Computed values

crystal  symmetry  functional  remark  cell length a [Å]  unit cell dimension c [Å]
SrMgAlSn2  I-4m2  DFT (r2SCAN)  -  4.542  13.14
Ba4 La1 O12 Ru3  R3̄m, No. 166  DFT (r2SCAN)  not the ground state  5.937  29.86